Computed values

In-Ga-Zn oxide (amorphous, 5:1:6 metal atomic ratio), In atom (bonded to 6 O; to 5 O without the defect; 3.69 Å from the defect) at an O vacancy holding one H (charge +1; as H on metal; the missing O was bonded to 3 In and 1 Ga; nearest metals Ga at 1.7 Å, In at 2.4 Å, In at 2.4 Å, In at 2.8 Å and Zn at 3.5 Å); LAK on r2SCAN geometries (remark: such values missed their lab check, which had only other elements; a learned potential made the glass); ¹¹⁵In C_Q 264 MHz
a-InGaO (In:Ga = 2:1), In atom (bonded to 6 O; 3.51 Å from the defect) at an O vacancy holding one H (charge +1; as H on metal; the missing O was bonded to 4 In; nearest metals In at 2.0 Å, In at 2.2 Å, In at 2.3 Å, In at 2.6 Å and In at 3.6 Å); HSE06 on r2SCAN geometries (remark: such values missed their lab check, which had only other elements; a learned potential made the glass); ¹¹⁵In C_Q -132 MHz
In-Ga-Zn oxide (amorphous, 3:1:1 metal atomic ratio), In atom (bonded to 6 O; 2.71 Å from the defect) at an O vacancy holding two H (charge +2; as one H on metal and a hydroxyl; the missing O was bonded to 4 In; nearest metals In at 2.1 Å, In at 2.5 Å, In at 2.6 Å, In at 3.1 Å and In at 3.7 Å); HSE06 on r2SCAN geometries (remark: such values missed their lab check, which had only other elements; a learned potential made the glass; the sign means little, as η is near 1); ¹¹⁵In C_Q 228 MHz
In-Ga-Zn oxide (amorphous, 10:1:1 metal atomic ratio), In atom (neighbours O at 2.06, 2.16, 2.19 and 2.25 Å; H at 1.76 Å; nearest metal Zn at 3.12 Å; 1.76 Å from the defect) at interstitial H (charge -1; as H on metal; nearest metals In at 1.8 Å, In at 2.8 Å, Zn at 2.9 Å, Ga at 3.2 Å and In at 3.2 Å); LAK on r2SCAN geometries (remark: such values missed their lab check, which had only other elements; a learned potential made the glass; usually not the lowest form at this charge; includes a lasting rearrangement of the glass); ¹¹⁵In C_Q -273 MHz; quadrupolar asymmetry 0.46
amorphous In-Ga-Zn oxide (In:Ga:Zn = 4:1:1), In atom (bonded to 5 O; 3.74 Å from the defect) at interstitial H (charge -1; as H on metal; nearest metals Zn at 1.7 Å, In at 1.8 Å, Ga at 2.8 Å, In at 3.3 Å and In at 3.4 Å); HSE06 on r2SCAN geometries (remark: such values missed their lab check, which had only other elements; a learned potential made the glass; usually not the lowest form at this charge); ¹¹⁵In C_Q 128 MHz
a-InZnO (In:Zn = 5:1), In atom (bonded to 6 O at 2.12 to 2.34 Å) (the 2nd highest in coupling of 3 such), quenched structure 4, no defects; r2SCAN with semicore states (remark: such values missed their lab check, which had only other elements; a learned potential made the glass; the sign means little, as η is near 1); ¹¹⁵In C_Q 144 MHz
In-Ga-Zn oxide (amorphous, 2:3:1 metal atomic ratio), In atom (bonded to 6 O; 2.71 Å from the defect) at interstitial H (charge +1; as a hydroxyl; nearest metals Ga at 2.6 Å, Ga at 2.6 Å, In at 2.7 Å, Zn at 2.8 Å and Ga at 2.8 Å); r2SCAN meta-GGA (remark: such values missed their lab check, which had only other elements; a learned potential made the glass; includes a lasting rearrangement of the glass); ¹¹⁵In C_Q 142 MHz; quadrupolar asymmetry 0.28
In-Ga-Zn oxide (amorphous, 3:2:1 metal atomic ratio), In atom (bonded to 6 O; 2.60 Å from the defect) at interstitial H (charge -1; as a hydroxyl; nearest metals In at 2.6 Å, In at 2.6 Å, Ga at 2.7 Å, In at 2.7 Å and Ga at 3.0 Å); HSE06 on r2SCAN geometries (remark: such values missed their lab check, which had only other elements; a learned potential made the glass; it may ionize in a larger cell; metals trap two of the electrons, and in HSE06 such forms are almost never as stable as charge +1); ¹¹⁵In C_Q 209 MHz
am-In2O3, In atom (bonded to 5 O; to 6 O without the defect; 2.55 Å from the defect) at an O vacancy holding one H (charge +1; as H on metal; the missing O was bonded to 4 In; nearest metals In at 2.2 Å, In at 2.3 Å, In at 2.3 Å, In at 2.6 Å and In at 3.9 Å); HSE06 on r2SCAN geometries (remark: such values missed their lab check, which had only other elements; a learned potential made the glass); ¹¹⁵In C_Q -294 MHz
a-InGaO (In:Ga = 1:1), In atom (bonded to 6 O; 3.40 Å from the defect) at interstitial H (charge -1; as H on metal; nearest metals Ga at 1.8 Å, In at 2.1 Å, In at 2.3 Å, In at 3.0 Å and Ga at 3.3 Å); HSE06 on r2SCAN geometries (remark: such values missed their lab check, which had only other elements; a learned potential made the glass; usually not the lowest form at this charge); ¹¹⁵In C_Q 303 MHz
a-InZnO (In:Zn = 2:1), In atom (bonded to 6 O; 3.72 Å from the defect) at interstitial H (charge -1; as H on metal; nearest metals Zn at 1.6 Å, Zn at 2.4 Å, In at 2.7 Å, In at 3.3 Å and In at 3.4 Å); HSE06 on r2SCAN geometries (remark: such values missed their lab check, which had only other elements; a learned potential made the glass; usually not the lowest form at this charge); ¹¹⁵In C_Q -172 MHz
amorphous In-Zn oxide (In:Zn = 1:2), In atom (bonded to 5 O; 3.18 Å from the defect) at an O vacancy holding two H (charge +2; as one H on metal and a hydroxyl; the missing O was bonded to 2 In and 1 Zn; nearest metals Zn at 1.9 Å, In at 2.0 Å, In at 2.0 Å, In at 3.2 Å and Zn at 3.9 Å); LAK on r2SCAN geometries (remark: such values missed their lab check, which had only other elements; a learned potential made the glass); ¹¹⁵In C_Q -183 MHz
a-InGaO (In:Ga = 1:2), In atom (bonded to 4 O; to 6 O without the defect; 3.30 Å from the defect) at interstitial H (charge -1; as a hydroxyl; nearest metals Ga at 2.5 Å, In at 2.6 Å, Ga at 2.8 Å, In at 2.9 Å and Ga at 2.9 Å); r2SCAN meta-GGA (remark: such values missed their lab check, which had only other elements; a learned potential made the glass; metals trap two of the electrons, and in HSE06 such forms are almost never as stable as charge +1; includes a lasting rearrangement of the glass); ¹¹⁵In C_Q -335 MHz; quadrupolar asymmetry 0.40
In-Ga-Zn oxide (amorphous, 5:1:3 metal atomic ratio), In atom (bonded to 5 O at 2.03 to 2.24 Å), quenched structure 6, no defects; LAK on r2SCAN geometries (remark: such values missed their lab check, which had only other elements; a learned potential made the glass); ¹¹⁵In C_Q -318 MHz
amorphous In-Ga oxide (In:Ga = 1:5), In atom (bonded to 5 O; 3.88 Å from the defect) at an O vacancy holding two H (charge 0; as two H on metals; the missing O was bonded to 3 Ga; nearest metals Ga at 2.0 Å, Ga at 2.1 Å, Ga at 2.5 Å, Ga at 3.4 Å and In at 3.5 Å); HSE06 on r2SCAN geometries (remark: such values missed their lab check, which had only other elements; a learned potential made the glass); ¹¹⁵In C_Q -314 MHz
amorphous In-Ga-Zn oxide (In:Ga:Zn = 2:1:3), In atom (bonded to 5 O; 2.97 Å from the defect) at an O vacancy (charge 0; the missing O was bonded to 2 In and 1 Zn; nearest metals In at 2.0 Å, Zn at 2.3 Å, In at 2.6 Å, Zn at 2.6 Å and In at 3.0 Å); r2SCAN meta-GGA (remark: such values missed their lab check, which had only other elements; a learned potential made the glass; it may ionize in a larger cell); ¹¹⁵In C_Q -141 MHz; quadrupolar asymmetry 0.82
In-Ga-Zn oxide (amorphous, 3:1:2 metal atomic ratio), In atom (bonded to 6 O; 2.98 Å from the defect) at interstitial H (charge -1; as a hydroxyl; nearest metals Ga at 2.3 Å, In at 2.6 Å, In at 2.8 Å, In at 2.8 Å and Ga at 3.0 Å); HSE06 on r2SCAN geometries (remark: such values missed their lab check, which had only other elements; a learned potential made the glass; it may ionize in a larger cell; metals trap two of the electrons, and in HSE06 such forms are almost never as stable as charge +1); ¹¹⁵In C_Q 197 MHz
amorphous InGaZnO4 (cooled at 3 K/ps), In atom (bonded to 4 O and 1 H; to 5 O without the defect; 1.93 Å from the defect) at an O vacancy with one H 2.2 Å away (charge -1; as H on metal; the missing O was bonded to 1 In, 1 Ga and 2 Zn; the metals nearest to the vacant site are Ga at 1.7 Å, Zn at 1.8 Å, Zn at 2.3 Å, In at 2.4 Å and Zn at 2.9 Å); HSE06 on r2SCAN geometries (remark: such values missed their lab check, which had only other elements; a learned potential made the glass; metals trap two of the electrons, and in HSE06 such forms are almost never as stable as charge +1); ¹¹⁵In C_Q 261 MHz
amorphous In-Ga-Zn oxide (In:Ga:Zn = 1:2:1), In atom (bonded to 6 O at 2.18 to 2.28 Å), defect-free, quenched sample 6; r2SCAN with semicore states (remark: such values missed their lab check, which had only other elements; a learned potential made the glass); ¹¹⁵In C_Q 171 MHz
In-Ga-Zn oxide (amorphous, 1:3:2 metal atomic ratio), In atom (bonded to 4 O; to 5 O without the defect; 2.34 Å from the defect) at an O vacancy (charge 0; the missing O was bonded to 2 In, 1 Ga and 1 Zn; nearest metals In at 1.8 Å, Zn at 1.9 Å, In at 2.3 Å, Zn at 3.2 Å and Ga at 3.2 Å); r2SCAN meta-GGA (remark: such values missed their lab check, which had only other elements; a learned potential made the glass; includes a lasting rearrangement of the glass; the sign means little, as η is near 1); ¹¹⁵In C_Q 231 MHz; quadrupolar asymmetry 0.94
amorphous In-Ga oxide (In:Ga = 3:1), In atom (bonded to 5 O; 3.48 Å from the defect) at interstitial H (charge -1; as a hydroxyl; nearest metals In at 2.4 Å, In at 2.6 Å, In at 2.8 Å, In at 2.8 Å and In at 3.5 Å); HSE06 on r2SCAN geometries (remark: such values missed their lab check, which had only other elements; a learned potential made the glass; it may ionize in a larger cell; metals trap two of the electrons, and in HSE06 such forms are almost never as stable as charge +1; includes a lasting rearrangement of the glass); ¹¹⁵In C_Q 249 MHz
amorphous In-Ga-Zn oxide (In:Ga:Zn = 1:4:1), In atom (bonded to 5 O; 3.87 Å from the defect) at an O vacancy (charge 0; the missing O was bonded to 3 Ga; nearest metals Ga at 1.4 Å, Ga at 1.7 Å, Ga at 2.4 Å, Ga at 3.5 Å and In at 3.6 Å); LAK on r2SCAN geometries (remark: such values missed their lab check, which had only other elements; a learned potential made the glass); ¹¹⁵In C_Q 122 MHz
In-Ga-Zn oxide (amorphous, 2:1:2 metal atomic ratio), In atom (bonded to 5 O; to 6 O without the defect; 3.90 Å from the defect) at an O vacancy holding one H (charge -1; as H on metal; the missing O was bonded to 1 In, 1 Ga and 1 Zn; nearest metals Ga at 1.8 Å, Zn at 1.9 Å, Zn at 2.5 Å, In at 2.7 Å and Ga at 3.6 Å); r2SCAN meta-GGA (remark: such values missed their lab check, which had only other elements; a learned potential made the glass; it may ionize in a larger cell; metals trap two of the electrons, and in HSE06 such forms are almost never as stable as charge +1); ¹¹⁵In C_Q -182 MHz; quadrupolar asymmetry 0.62
amorphous In-Ga-Zn oxide (In:Ga:Zn = 1:1:2), In atom (bonded to 5 O at 2.04 to 2.25 Å), defect-free, quenched sample 8; r2SCAN with semicore states (remark: such values missed their lab check, which had only other elements; a learned potential made the glass); ¹¹⁵In C_Q 158 MHz
In-Ga-Zn oxide (amorphous, 4:2:3 metal atomic ratio), In atom (bonded to 5 O; 3.17 Å from the defect) at an O vacancy holding two H (charge 0; as two H on metals; the missing O was bonded to 1 In, 1 Ga and 2 Zn; nearest metals Ga at 1.6 Å, Zn at 1.9 Å, In at 2.5 Å, Zn at 2.7 Å and Zn at 3.4 Å); HSE06 on r2SCAN geometries (remark: such values missed their lab check, which had only other elements; a learned potential made the glass; the sign means little, as η is near 1); ¹¹⁵In C_Q -161 MHz